DFT results

* rhombohedral Ca2Ni16Ga (space group R3m): r2SCAN meta-GGA magnetic moment 0.43 μB per atom
* tetragonal Zr8In (space group I4/mmm): r²SCAN+rVV10 volume 22.8 Å³ per atom
* rhombohedral Mg2SiO4 (space group R-3), no spin: r2SCAN meta-GGA formation energy -3.04 eV per atom; vs observed: Mg2SiO4 (forsterite, Pnma): formation enthalpy -2178 kJ/mol (298 K)
* Sc2InC MAX phase: r2SCAN meta-GGA formation energy -0.68 eV per atom
* cubic LiCu3TiTe4 (space group P-43m): r2SCAN meta-GGA volume 25.1 Å³ per atom
* AgCuCdSiS4 (space group I-4): r²SCAN+rVV10 bulk modulus 77 GPa
* tetragonal Rh18Zn10SiB8 (space group P4/mbm), H at an interstitial site: r2SCAN meta-GGA binding energy of one added H atom -0.39 eV, volume that one added H atom takes up 2.5 Å³, change of the cell's net moment with one H atom added 0.00 μB
* orthorhombic Li2In (space group Cmcm): r2SCAN meta-GGA magnetic moment 0.00 μB per atom
* hexagonal Ti2CuN (space group P6_3/mmc): r2SCAN meta-GGA volume 12.4 Å³ per atom
* (201)-oriented tetragonal Ta2WSn surface (space group P4_2/mmc): r2SCAN meta-GGA surface energy 2.49 J/m²
* trigonal AlGeP (space group P3m1): r²SCAN+rVV10 bulk modulus 85 GPa
* rhombohedral La9Al5S21 (space group R3): HSE06 hybrid DFT formation energy -2.05 eV per atom